- zinc-blende SiGe (space group F-43m), Ag on Si's site, an ordered alloy, charge 0, spin 1/2, about Cs symmetry, nucleus: Ge with 3 Si at 2.38 to 2.40 Å and 1 Ag at 2.54 Å, with the most spin, mean of 2 alike: HSE06 (remark: not the lowest state that a search found; not HSE06's ground state; may be spin-contaminated; sensitive to the k-mesh; rough, as it's sensitive to the k-mesh; the isotropic part lacks core polarization) smallest-magnitude principal value of the ⁷³Ge hyperfine tensor -31.2 MHz, ⁷³Ge hyperfine principal value A2 (ordered by magnitude) -32.1 MHz, largest-magnitude principal value of the ⁷³Ge hyperfine tensor -72.9 MHz